Computed values

DFT-PBE gives cubic InLiCs2Br6 (No. 225) a softest optical mode frequency at q = 0 (negative if unstable) of 19.55 1/cm.
MACE-MPA-0 (machine-learned potential) gives hexagonal Nb4N2O (No. 187) a softest optical mode frequency at q = 0 (negative if unstable) of -277.9 1/cm.
PET-OMAD-S (machine-learned potential) gives WAlN2 (P3m1) a softest optical mode frequency at q = 0 (negative if unstable) of 280.4 1/cm.
PBE+D3(BJ) predicts that trigonal GaBP2 (No. 156) (+1.6% biaxial strain in the (0001) plane) has a softest optical mode frequency at q = 0 (negative if unstable) of 112.6 1/cm.
PBE+D3 gives hexagonal PbSiC2 (No. 186) a softest optical mode frequency at q = 0 (negative if unstable) of 56.75 1/cm.
DFT-PBEsol predicts that tetragonal GaIn2P3 (No. 119) has a softest optical mode frequency at q = 0 (negative if unstable) of 61.95 1/cm.
SevenNet-l3i5 (machine-learned potential) gives ZrTi2V2N5 (Immm) a softest optical mode frequency at q = 0 (negative if unstable) of -119.1 1/cm.
DFT-PBEsol predicts that half-Heusler PdScSb (No. 216) (+2.25% biaxial strain in the (110) plane, other dimensions held) has a softest optical mode frequency at q = 0 (negative if unstable) of 156.2 1/cm.
PW91 gives cubic RbGeBr3 (No. 221) (at 2 GPa) a softest optical mode frequency at q = 0 (negative if unstable) of 38.63 1/cm.
DFT-PBEsol gives PdAuAg2 (Pmm2) a softest optical mode frequency at q = 0 (negative if unstable) of 67.18 1/cm.
SevenNet-0 (machine-learned potential) gives rhombohedral Ni3Co3Fe2 (No. 166) a softest optical mode frequency at q = 0 (negative if unstable) of 96.97 1/cm.
non-SCC DFTB (tight binding) predicts that cubic SiO2 (No. 227) (-1.2% uniaxial strain along [111]) has a softest optical mode frequency at q = 0 (negative if unstable) of -118.5 1/cm.
PET-OMat-S+D3(BJ) (machine-learned potential) gives InGaSeTe (R3m) (+2.4% biaxial strain in the (0001) plane, other dimensions held) a softest optical mode frequency at q = 0 (negative if unstable) of 39.52 1/cm.
DFT-PBEsol gives trigonal Ga2InScO6 (No. 164) (-1% biaxial strain in the (10-10) plane) a softest optical mode frequency at q = 0 (negative if unstable) of 95.89 1/cm, a direction-averaged optical dielectric constant of 4.495 and a directionally averaged long-wavelength refractive index of 2.120.
DFT-r2SCAN predicts that tetragonal Ga8CuLu2 (No. 123) has a softest optical mode frequency at q = 0 (negative if unstable) of 61.53 1/cm.
PET-OMAD-S (machine-learned potential) gives trigonal Bi3Sn2Pd3Au7 (No. 156) a softest optical mode frequency at q = 0 (negative if unstable) of 12.02 1/cm.
MACE-MPA-0 (machine-learned potential) predicts that rhombohedral TiFe2PbO6 (No. 146) has a softest optical mode frequency at q = 0 (negative if unstable) of 83.98 1/cm.
EAM (force field) gives L12 Au3Pd (No. 221) (-3% uniaxial strain along [001]) a softest optical mode frequency at q = 0 (negative if unstable) of 77.84 1/cm.
MEAM (force field) gives AlN (-0.8% biaxial strain in the (0001) plane) a softest optical mode frequency at q = 0 (negative if unstable) of 185.3 1/cm.
DFT-PBE predicts that HP3-SiS2 (+0.8% biaxial strain in the (001) plane) has a softest optical mode frequency at q = 0 (negative if unstable) of 110.3 1/cm, a direction-averaged optical dielectric constant of 5.038, a directionally averaged long-wavelength refractive index of 2.245 and a linear birefringence (e-ray index minus o-ray index) of 0.027.
SevenNet-l3i5 (machine-learned potential) gives Zn3Sc2O6 (R3m) a softest optical mode frequency at q = 0 (negative if unstable) of 63.27 1/cm.
DFT-PBEsol predicts that a sheet of ReSSe has a softest optical mode frequency at q = 0 (negative if unstable) of 152.3 1/cm.
PBE+D3(BJ) gives monoclinic HfSeTe (No. 10) (+2.4% uniaxial strain along [100]) a softest optical mode frequency at q = 0 (negative if unstable) of -57.64 1/cm.
DFT-PBEsol predicts that monoclinic ScInCu2O4 (No. 10) (on the lattice of Cu2InAlO4) has a softest optical mode frequency at q = 0 (negative if unstable) of -35.13 1/cm, a direction-averaged optical dielectric constant of 5.917 and a directionally averaged long-wavelength refractive index of 2.432.
DFT-PBEsol predicts that tetragonal InSe (No. 140) (on the lattice of InTe) has a softest optical mode frequency at q = 0 (negative if unstable) of -36.25 1/cm.
PET-MAD-S 1.6 (machine-learned potential) predicts that orthorhombic AuNa2P (No. 63) (+1% uniaxial strain along [001], other dimensions held) has a softest optical mode frequency at q = 0 (negative if unstable) of 54.96 1/cm.
DFT-PBE predicts that AlAs (+3% uniaxial strain along [001]) has a softest optical mode frequency at q = 0 (negative if unstable) of 340.4 1/cm and a direction-averaged optical dielectric constant of 9.719. Experiment gives unstrained AlAs (zincblende, F-43m) an electronic permittivity of 8.48.
DFT-r2SCAN predicts that L12-ordered CuAu3 (-1% uniaxial strain along [001]) has a softest optical mode frequency at q = 0 (negative if unstable) of 79.24 1/cm.
MACE-MPA-0 (machine-learned potential) predicts that PdAu5Al6 (C2/m) has a softest optical mode frequency at q = 0 (negative if unstable) of -78.42 1/cm.
SevenNet-l3i5 (machine-learned potential) gives Pb3HfTi2O9 (P4/mmm) a softest optical mode frequency at q = 0 (negative if unstable) of -225.8 1/cm.
PET-OMat-S (machine-learned potential) gives MgZn3S4 (P3m1) (+1.5% biaxial strain in the (0001) plane, other dimensions held) a softest optical mode frequency at q = 0 (negative if unstable) of 54.83 1/cm.
PET-OMat-S (machine-learned potential) gives K4SrSe2I2 (P4/mmm) a softest optical mode frequency at q = 0 (negative if unstable) of -60.15 1/cm.